First-principles data

Q: What does DD-PBE0 on HSE06 geometries give for Fe incorporated on the Ga sublattice complexed with Ge incorporated on the Ga sublattice in GaN (charge +1, spin 5/2, about Cs symmetry, nucleus: Ga with 4 N at 1.95 Å, 3.19 Å from the atom with the most spin)?
A: The CQ(⁶⁹Ga) is 2.58 MHz and the Voronoi spin population of the atom is 0.011 electrons.

Q: What does r2SCAN on HSE06 geometries give for Zn on Ga's site next to Zr on Ga's site in beta-Ga2O3 [C2/m] (charge +1, spin 1/2, on the Ga site with 4 O at a mean 1.84 Å and the Ga site with 6 O at a mean 2.00 Å, about C1 symmetry, nucleus: Ga with 4 O at 1.83 to 1.88 Å, 3.25 Å from the atom with the most spin)?
A: The CQ(⁶⁹Ga) is 20.1 MHz and the Voronoi spin population of the atom is -0.003 electrons.